We ran PET-MAD-S 1.6 (machine-learned potential) on HgMg2STe3Zn (Pmm2) and found that its shear sound speed (polycrystalline) is 1.812 km/s and its elastic Debye temperature θD is 195.0 K. We ran MACE-MPA-0 (machine-learned potential) on N2SSc3 (Immm) and found that its shear sound speed (polycrystalline) is 5.077 km/s and its elastic Debye temperature θD is 705.3 K. When GeHfN8Si4 (Pm) is calculated with GFN1-xTB (tight binding), the shear sound speed (polycrystalline) is 2.643 km/s and the elastic Debye temperature θD is 386.0 K. When Nb2O8TiV (C222) is calculated with SevenNet-l3i5 (machine-learned potential), the shear sound speed (polycrystalline) is 2.654 km/s and the elastic Debye temperature θD is 381.1 K. We ran PET-MAD-S 1.6 (machine-learned potential) on C3Nb2V (Immm) and found that its shear sound speed (polycrystalline) is 4.707 km/s and its elastic Debye temperature θD is 707.9 K. When As3Ge2PZn2 (C2) is calculated with DFT (PBE), the shear sound speed (polycrystalline) is 2.868 km/s and the elastic Debye temperature θD is 334.5 K. When ordered Sn0.125Ge0.25Si0.625 (Amm2) is calculated with DFT (PBEsol), the shear sound speed (polycrystalline) is 3.582 km/s and the elastic Debye temperature θD is 420.2 K. When GeO12Si2Sn3 (P1) is calculated with MACE-MPA-0 (machine-learned potential), the shear sound speed (polycrystalline) is 2.102 km/s and the elastic Debye temperature θD is 273.7 K. When Co4CuS8Zn (F-43m) is calculated with PET-OMat-S (machine-learned potential), the shear sound speed (polycrystalline) is 2.840 km/s and the elastic Debye temperature θD is 379.6 K. We ran PET-MAD-S 1.6 (machine-learned potential) on AlGaN8Sc4Y2 (P1) and found that its shear sound speed (polycrystalline) is 4.883 km/s and its elastic Debye temperature θD is 708.1 K. When Cs2Zn2B2AsP3O16 (P1) is calculated with MACE-MPA-0 (machine-learned potential), the shear sound speed (polycrystalline) is 2.098 km/s and the elastic Debye temperature θD is 277.0 K. When HfTi2Si3O12 (P1) is calculated with MACE-MPA-0 (machine-learned potential), the shear sound speed (polycrystalline) is 2.542 km/s and the elastic Debye temperature θD is 324.4 K. When CuIrNiRu (Pmm2) is calculated with DFT (PBE), the shear sound speed (polycrystalline) is 2.871 km/s and the elastic Debye temperature θD is 406.7 K. When Al2GaN3 (Cmc21) is calculated with MACE-MPA-0 (machine-learned potential), the shear sound speed (polycrystalline) is 5.067 km/s and the elastic Debye temperature θD is 752.4 K. When AsP2Sb3Sr3Zn6 (P31m) is calculated with PET-OMAD-S (machine-learned potential), the shear sound speed (polycrystalline) is 1.990 km/s and the elastic Debye temperature θD is 232.2 K. When AlGa3N2P2 (Cm) is calculated with DFT (PBEsol), the shear sound speed (polycrystalline) is 3.888 km/s and the elastic Debye temperature θD is 519.3 K.